We ran r2SCAN+rVV10 on a surface Hf atom (bonded to 6 O, and to O of the adsorbate; 1.5 Å below the adsorbate-free surface's top heavy atom) beside the adsorbed product of the step O-HfBr3* + H2O → O-HfBr2(OH)* + HBr (earlier: HfBr4 binds at O-H and loses Br as HBr) on hydroxylated monoclinic HfO2(-111), with 2.3 terminal OH and 2.3 bridging OH per nm² (coverage 0.76 per nm²) (remark: the product may have lower forms) and found that its length of the shortest hafnium–oxygen bond is 2.07 Å, its longest Hf–O bond is 2.32 Å and its hafnium–oxygen bond distance to the adsorbate is 2.17 Å.

When the V(Ge)–P(Ge) center in germanium-I (M_tot = 1 μ_B at q = -2, M_tot = 0 μ_B at q = -3) is calculated with hybrid DFT (HSE06) (remark: less sure for a partly filled level), the configuration-coordinate difference ΔQ between the q = -2 and q = -3 equilibrium geometries is 1.65 amu^½ Å and the peak atomic displacement for the -2/-3 charge-state pair is 0.06 Å.